Task: estimate the ωB97X-D3(BJ) result for the gas-phase ligand exchange Ru(CH3)Cp(CO)2 + AlH3 → RuH(CH3)(CO)2 + AlH2Cp.
Answer: relative entropy ΔS of the singlet TS in step 1 of 2 at 298 K and 1 bar (separated reactants as zero) -152.6 J/(mol K) and ZPE contribution to ΔH‡ referenced to infinitely separated reactants (singlet channel, step 1 of 2) 6.1 kJ/mol

Q: What does ωB97X-D3(BJ) give for the gas-phase ligand exchange IrF6 + SiH3N(CH3)2 → Ir(N(CH3)2)F5 + SiH3F?
A: The transition-state entropy at 298 K and 1 bar (relative to the separated reactants, doublet path) is -194.5 J/(mol K) and the zero-point contribution to the transition-state enthalpy (relative to the separated reactants, doublet path) is 9.7 kJ/mol.

Q: What does ωB97X-D3(BJ) give for the gas-phase oxidative addition Ru(CO)3 + CH4 → RuH(CH3)(CO)3?
A: The transition-state entropy at 298 K and 1 bar (relative to the separated reactants, singlet path) is -145.6 J/(mol K) and the zero-point contribution to the transition-state enthalpy (relative to the separated reactants, singlet path) is -2.5 kJ/mol.

Task: estimate the ωB97X-D3(BJ) result for the gas-phase silylation Pt(CH3)2(cod) + SiH4 → Pt(SiH3)(CH3)(cod) + CH4 (cod: 1,5-cyclooctadiene).
Answer: relative entropy ΔS of the singlet TS in step 1 of 2 at 298 K and 1 bar (separated reactants as zero) -160.1 J/(mol K) and ZPE contribution to ΔH‡ referenced to infinitely separated reactants (singlet channel, step 1 of 2) 9.9 kJ/mol

Q: What does ωB97X-D3(BJ) give for the gas-phase ligand exchange Ir(acac)(CO)2 + Al(CH3)2Cl → IrCl(CO)2 + Al(acac)(CH3)2 (acac: acetylacetonate)?
A: The relative entropy ΔS of the singlet TS in step 2 of 2 at 298 K and 1 bar (separated reactants as zero) is -196.8 J/(mol K) and the ZPE contribution to ΔH‡ referenced to infinitely separated reactants (singlet channel, step 2 of 2) is 4.0 kJ/mol.

Q: What does ωB97X-D3(BJ) give for the gas-phase ligand exchange MoF5 + BH3 → MoHF4 + BH2F?
A: The transition-state entropy at 298 K and 1 bar (relative to the separated reactants, doublet path, step 2 of 2) is -124.6 J/(mol K) and the zero-point contribution to the transition-state enthalpy (relative to the separated reactants, doublet path, step 2 of 2) is 8.7 kJ/mol.

Q: What does ωB97X-D3(BJ) give for the metathesis reaction Ti(CH3)Cl3 + AlH3 → TiHCl3 + AlH2(CH3) in the gas phase?
A: The relative entropy ΔS of the singlet TS in step 1 of 2 at 298 K and 1 bar (separated reactants as zero) is -149.5 J/(mol K) and the ZPE contribution to ΔH‡ referenced to infinitely separated reactants (singlet channel, step 1 of 2) is 11.9 kJ/mol.

Task: estimate the ωB97X-D3(BJ) result for the gas-phase oxygen transfer PtCl2(CO) + N2O → PtOCl2(CO) + N2.
Answer: transition-state entropy at 298 K and 1 bar (relative to the separated reactants, triplet path, step 2 of 2) -135.2 J/(mol K) and zero-point contribution to the transition-state enthalpy (relative to the separated reactants, triplet path, step 2 of 2) -8.0 kJ/mol

Q: What does ωB97X-D3(BJ) give for the gas-phase reaction HN(CH3)2 + SiCl(OSiH3)3 → HCl + Si(OSiH3)3(N(CH3)2) (second reactant: a molecular model of a chloride; surface modeled: silica)?
A: The relative entropy ΔS of the singlet TS in step 2 of 2 at 298 K and 1 bar (separated reactants as zero) is -186.0 J/(mol K) and the ZPE contribution to ΔH‡ referenced to infinitely separated reactants (singlet channel, step 2 of 2) is -7.4 kJ/mol.

Q: What does ωB97X-D3(BJ) give for the gas-phase ligand exchange Mo(CH2CHCH2)Cp(CO)2 + AlH3 → MoH(CH2CHCH2)(CO)2 + AlH2Cp?
A: The relative entropy ΔS of the singlet TS in step 1 of 2 at 298 K and 1 bar (separated reactants as zero) is -159.4 J/(mol K) and the ZPE contribution to ΔH‡ referenced to infinitely separated reactants (singlet channel, step 1 of 2) is 8.4 kJ/mol.

Task: estimate the ωB97X-D3(BJ) result for the gas-phase ligand exchange TiF4 + Al(CH3)3 → Ti(CH3)F3 + Al(CH3)2F.
Answer: relative entropy ΔS of the singlet TS in step 2 of 2 at 298 K and 1 bar (separated reactants as zero) -157.3 J/(mol K) and ZPE contribution to ΔH‡ referenced to infinitely separated reactants (singlet channel, step 2 of 2) 4.8 kJ/mol